Simulation summary

Crystal  Symmetry  Case  Functional  Remark  Result
Cr2 Mn1 Se4  No. 2  neutral selenium self-interstitial, cell size N_atoms = 28  PBE0-1/3  -  calculated largest gap near E_F 1.479 eV; calculated electronic gap between occupied and empty levels 1.479 eV; total spin magnetic moment of the cell 0.000 μB; maximum local spin moment 4.451 μB
Co1 Fe2 Ga1  No. 123  gallium-site tin, 1 of 8 replaced  DFT-PBEsol  -  substitution energy 0.93 eV
Ag2 Ba1 Ga4 Pd1  No. 166  palladium-site nickel, 1 of 4 replaced  DFT (r2SCAN)  -  DOS within ~0.4 eV of E_F 0.383 states/eV per atom
Sb2 Sn1 Te4  No. 166  antimony-site chromium, 1 of 8 replaced  DFT-PBEsol  doubtful: it includes the strain energy of another functional's geometry  substitution energy 0.32 eV
As4 In7 Sb3  No. 146  -  optB88-vdW  doubtful: it includes the strain energy of another functional's geometry  enthalpy of formation -0.16 eV/atom
Ag2 Mg1 Pt5(1 0 0) surface  No. 139  3.9 Å thick  hybrid DFT (HSE06)  -  work function 4.84 eV
FeAl6  Cmcm  Ni substituting for Fe, 1 in 4  MS-B86bl  doubtful: it includes the strain energy of another functional's geometry  substitution energy 0.18 eV
MgFeSn2O6  R3  neutral Sn interstitial, 40-atom cell, from the pure elements  r2SCAN+rVV10  doubtful: it includes the strain energy of another functional's geometry  formation energy 4.91 eV